DFT results

| Formula | Symmetry | Case | Theory | Remark | Total magnetic moment per atom [μB/atom] | lab value |
|---|---|---|---|---|---|---|
| Ni₃CoGe₂O₈ | Pmc2₁ | - | DFT-r2SCAN | - | 0.0 | - |
| CoRuSi₂ | P2₁ | - | DFT-r2SCAN | - | 0.3 | - |
| MnNaCsF₆ | F4̄3m | - | PBE+U | - | 0.3 | - |
| Co₆FeMn | P4/mmm | +0.8% biaxial strain in the (110) plane | DFT-PBE | doubtful | 0.9 | - |
| B8 FeO | P63/mmc | +4.5% uniaxial strain along [11-20], other dimensions held | DFT-PBEsol | - | 0.0 | - |
| Heusler MnCo₂Ti | Fm3̄m | +2.4% shear strain between [110] and [001] | DFT (LDA) | - | 1.3 | - |
| β-MnNi | - | - | DFT (LDA) | - | 2.1 | - |
| V₂ErYO₈ | I4̄ | +3% biaxial strain in the (001) plane | TPSS | - | 0.2 | - |
| Li₄SbVO₆ | C2 | - | DFT-PBE | - | 0.2 | - |
| Ni₄FeCrO₈ | C2/m | - | DFT-r2SCAN | - | 0.4 | - |
| SnCo₂V | Fm3̄m | - | WC | - | 0.7 | saturation moment per atom = 0.302 μB (L2_1 Heusler) |
| NiCu₂Co | Cm | - | LDA (VWN) | - | 0.5 | - |
| Cr₂CaPAs | P3m1 | at 4 GPa | DFT-r2SCAN | - | 0.1 | - |
| NiCdSe₂ | R3m | -0.8% biaxial strain in the (0001) plane | DFT-PBE | - | 0.2 | - |
| MoV₂TaS₆ | R3 | - | DFT-PBEsol | doubtful | 0.3 | - |
| VMoSe₄ | Pc | on the lattice of ZrVSe4 | DFT-PBEsol | - | 0.2 | - |